Calculated properties

At the r²SCAN+rVV10 level, Fm-3m Ag(110) on Pnma SnS(100) shows a shortest nearest-neighbour distance across the interface of 2.70 Å and an interface dipole of 0.343 eV.
At the r²SCAN+rVV10 with HSE06 band edges level, Fm-3m TiN(100) on F-43m NbRuSb(110) (remark: this method failed a lab check: a barrier's change between two metals on one substrate) shows an electron injection barrier of 0.462 eV and a hole injection barrier of 0.532 eV.
At the r²SCAN+rVV10 with HSE06 band edges level, Fm-3m NbN(100) deposited on Imma Zn2SnO4(001) [spinel (100)] (remark: this method failed a lab check: a barrier's change between two metals on one substrate) shows an electron injection barrier of -0.307 eV and a hole injection barrier of 3.12 eV.
At the r²SCAN+rVV10 level, Fm-3m ScS(100) on C2/c BiVO4(010) shows a shortest nearest-neighbour distance across the interface of 2.05 Å and an interface dipole of -2.16 eV.
At the r²SCAN+rVV10 level, P-3m1 Ge2Sb2Te5(0001)/R-3m YOF(0001) shows an ideal work of separation of 0.235 J/m^2, a shortest nearest-neighbour distance across the interface of 3.19 Å and an interface dipole of 0.191 eV.
At the r²SCAN+rVV10 with HSE06 band edges level, monolayer MoTe2 supported on CoSi2(111) (remark: this method failed a lab check: a barrier's change between two contacts, against spectra) shows an electron injection barrier of 1.13 eV and a hole injection barrier of 0.246 eV.
According to r²SCAN+rVV10 with HSE06 band edges, the P6_3mc InN(11-20)/Fm-3m KCl(110) interface has a barrier height for holes going from the film to the substrate of 2.55 eV and a barrier height for electrons going from the substrate to the film of -3.36 eV.
At the r²SCAN+rVV10 level, Im-3m W(110) on I-42d AgGaTe2(101), fit 2 (remark: this method failed a lab check: work of separation) shows an ideal work of separation of 2.41 J/m^2.
According to r²SCAN+rVV10 with HSE06 band edges, the F-43m ZnS(110)/P2_1/m ZrSe3(001) interface has a barrier height for holes going from the film to the substrate of -0.324 eV and a barrier height for electrons going from the substrate to the film of 2.13 eV.
According to r²SCAN+rVV10, Fm-3m Na2Se(111) on F-43m GaAs(111)B, fit 2 has an ideal work of separation of 0.765 J/m^2, a shortest nearest-neighbour distance across the interface of 2.35 Å and an interface dipole of -1.85 eV.
At the r²SCAN+rVV10 level, Pm-3m ZrRh3(100)/P6_3/mmc MoS2(0001), lattice match 2 (remark: this method failed a lab check: work of separation) shows an ideal work of separation of 1.88 J/m^2.
At the r²SCAN with hybrid band edges level, a-P2Sr2O7/4H-SiC (remark: a learned potential made the glass) shows a valence-edge offset (barrier for holes) of 2.52 eV.
According to r²SCAN+rVV10 with HSE06 band edges, Pm-3m CuAu3(110) on Fdd2 Ba3P4(010), fit 3 (remark: this method failed a lab check: a barrier's change between two metals on one substrate) has an electron injection barrier of 0.459 eV and a hole injection barrier of 0.611 eV.
According to r²SCAN+rVV10, Fm-3m NbN(100)/I4/mmm Pr2O2Te(101) (remark: this method failed a lab check: work of separation) has an ideal work of separation of 1.05 J/m^2.
According to r²SCAN+rVV10 with HSE06 band edges, P4/mmm TiAlN2(110) [rock salt (100)] deposited on Pnma YF3(010) (remark: this method failed a lab check: a barrier's change between two metals on one substrate) has an electron injection barrier of 1.95 eV and a hole injection barrier of 8.37 eV.
According to r²SCAN+rVV10, Fm-3m ScSe(100)/Pnma Sb2Se3(100), lattice match 2 (remark: this method failed a lab check: work of separation) has an ideal work of separation of 0.529 J/m^2.